First-principles data

At the optB88-vdW//r2SCAN+rVV10 level, the reaction [C2H3O2]* + Ru(EtCp)2 → EtCp* + [C2H3O2]Ru(EtCp) (Ru(EtCp)2 = bis(ethylcyclopentadienyl)ruthenium) at a full inhibitor layer of acetic acid (bound by AcOH + OH* → C2H3O2* + H2O; 3.4 per nm²), less one molecule per cell, on non-crystalline SiO2 with 4.1 surface OH groups per square nanometer (1.45 nm² cell) (remark: not checked against measurements; one patch of a glass that a learned potential made; the slab has a lower form) shows a reaction energy (from the separated reactants to the adsorbed products) of 0.98 eV and a reaction energy (from the separated reactants to the separated products) of 2.53 eV.